Within r2SCAN+D3(BJ), C16H4Cl4N4 in P-1 (+1% biaxial strain in the (010) plane) is found to have a computed Eg^dir of 1.722 eV.

Co4N in Pm-3m (at 8 GPa) was studied in r²SCAN, where its total magnetic moment per atom equals 1.3 μ_B/atom.

Within BEEF-vdW, IrNi11 in P-62m is found to have a formation energy from the elements of 0.0 eV/atom.

Within rVV10, hcp Ar (at 4 GPa) is found to have a mean atomic volume of 26 A^3/atom.

Within PBEsol, the magnesium cadmium cobalt oxide Mg2CdCo4O7 in R3m is found to have a total magnetic moment per atom of 0.8 μ_B/atom.

Mg4CdS3Se2 in R3m was studied in PET-MAD-S 1.6 (machine-learned potential), where its elastic stiffness c44 equals 43.92 GPa, its Poisson's ratio (Hill) equals 0.241, its longitudinal sound velocity vl (polycrystalline) equals 5.810 km s⁻¹, its transverse elastic wave velocity in the polycrystal equals 3.392 km s⁻¹ and its elastic Debye temperature θD equals 417.6 K.

the Ni-Bi-In compound Ni5BiIn9 in P31m was studied in HSE06, where its computed band gap equals 0.0 eV.

Within rVV10, alpha-O in C2/m (started as C2/c) (remark: doubtful) is found to have a mean atomic volume of 17 A^3/atom.

Within PBEsol, the niobium cobalt palladium silicide Nb3Co2PdSi3 in P3m1 is found to have an electronic density of states near the Fermi level (within about 0.2 eV) of 0.562 states/eV per atom.

the W-Ag-Ni compound W3Ag2Ni in P4/mmm was studied in PBEsol, where its formation energy from the elements equals 0.4 eV/atom.

Within r2SCAN+D3(BJ), V2PSe2 in R-3m (remark: doubtful: it includes the strain energy of another functional's geometry) is found to have a formation energy from the elements of -0.7 eV/atom.

the indium copper iron selenide InCuFe2Se4 in I-42m was studied in PBEsol, where its total magnetic moment per atom equals 0.0 μ_B/atom.

the Zr-Pt-Ag compound ZrPt6Ag in P4/mmm (+2.4% biaxial strain in the (001) plane) was studied in EAM (force field), where its elastic strain energy equals 4.426 meV per atom and its direction-averaged in-plane stress σip (positive for tension) equals 1.600 GPa.

Within PBEsol, the niobium tungsten aluminum carbide Nb3WAl2C2 in P3m1 is found to have a computed band gap of 0.0 eV.

Within HSE06, Li2Ga2S3Te in C2 is found to have a computed band gap of 3.5 eV.

the Ni-Ag-Pd-Al compound NiAgPd3Al in P-6m2 was studied in PET-OMat-S (machine-learned potential), where its mean atomic volume equals 15 A^3/atom.

Within PET-OMat-S (machine-learned potential), the Mn-Fe-Pb compound MnFe2Pb3 in Cmmm is found to have a formation energy from the elements of 0.5 eV/atom.

Within r²SCAN, the gold copper oxide Au2Cu2O3 in I41/amd (on the lattice of Ag2Cu2O3) (remark: doubtful) is found to have an electronic density of states near the Fermi level (within about 0.4 eV) of 0.216 states/eV per atom and a largest atomic spin magnetic moment of 0.606 μB.

Within r²SCAN, the calcium zinc oxide CaZn2O3 in P3m1 is found to have a computed band gap of 1.6 eV.

CsSiS3 in P-1 was studied in PBEsol, where its computed Eg^dir equals 2.417 eV.

the cesium rubidium rhodium oxide Cs2RbRhO6 in Fm-3m (+2% biaxial strain in the (001) plane, other dimensions held) was studied in r²SCAN, where its avg. NN distance rNN equals 2.233 Å, its minimum first-shell distance around Rb equals 2.723 Å and its maximum first-shell Rb–neighbour separation r_max equals 2.806 Å.

Zr4MoN5 in R-3m was studied in r2SCAN+rVV10 (remark: doubtful: it includes the strain energy of another functional's geometry), where its formation energy from the elements equals -1.7 eV/atom.

the lead hafnium zirconium oxide Pb2Hf2ZrO8 in C2/m was studied in PBEsol (remark: doubtful), where its electron effective mass equals 1.27 m_e.

Within PET-OMAD-S (machine-learned potential), Ge4SeTe3 in Cm (remark: without LO-TO splitting) is found to have a highest-frequency Γ mode without LO–TO splitting of 180 cm^-1.